Computed values

Formula	Symmetry	Theory	Result
sulvanite-type Cu₃TaS₄	-	PBEsol	direction-averaged CLTE (PBEsol, full QHA, T = 300 K) 13.2 ppm/°C; fraction of the positive thermal expansion canceled by negative-Grüneisen modes at 300 K (PBEsol) 6 %
filled skutterudite LaRu4As12	Im-3	PBEsol	direction-averaged CLTE (PBEsol, full QHA, T = 300 K) 8.7 ppm/°C; fraction of the positive thermal expansion canceled by negative-Grüneisen modes at 300 K (PBEsol) 0.0 %
orthorhombic CaAgSn	#62	PBEsol	direction-averaged CLTE (PBEsol, full QHA, T = 300 K) 18.8 ppm/°C; fraction of the positive thermal expansion canceled by negative-Grüneisen modes at 300 K (PBEsol) 0.0 %; PBEsol-calculated average linear TEC mismatch with a 21 × 10⁻⁶ K⁻¹ target at T = 300 K 3.9 ppm/°C
cubic LaPt	#225	PBEsol	direction-averaged CLTE (PBEsol, full QHA, T = 300 K) 10.0 ppm/°C; degree of cancellation of the positive part of the thermal expansion by negative-γ phonon modes at 300 K with the PBEsol functional 9 %